| Compound | Space group | System | Theory | Volume [Å³ per atom] |
|---|---|---|---|---|
| ordered Ta₀.₅Nb₀.₅Pd₃ | P2₁/m | at 4 GPa | DFT (PBEsol) | 15 |